First-principles data

formula, symmetry, theory, result
ThCr2Si2-type GdIr2Si2, -, PBEsol+U, net magnetization 0.0 μB/atom
Y2GeS, "R-3m, no. 166", PBEsol, lowest Γ-point phonon frequency excluding acoustic modes (imaginary reported as negative) 135.1 cm⁻¹